BaCd₂ (space group P6/mmm) | GGA-PBEsol (remark: doubtful) | mean magnitude of the group velocity on the Fermi surface 4.631 10⁵ m/s